{"formula": "Sn2Mn2Cu", "sg": "No. 13", "xc": "r2SCAN+rVV10", "density of electronic states g(E) within roughly 0.4 eV on either side of the Fermi level [states/eV per atom]": 0.528, "spin polarization P close to the Fermi level [%]": -30.37, "max. atomic spin moment m_s [Bohr magnetons]": 3.596}